When an O vacancy with added F near the interface of monoclinic HfO2(001) on amorphous SiO2 (5.9 Å into the monoclinic HfO2 from interface 1) is calculated with DFT (r2SCAN) (remark: one site in one model; one charge is only metastable; the same calculation in HSE06 missed its lab check), the transition level above valence band of monoclinic HfO2 (+1/0) is 4.59 eV and the transition level above valence band of monoclinic HfO2 (0/-1) is 4.72 eV.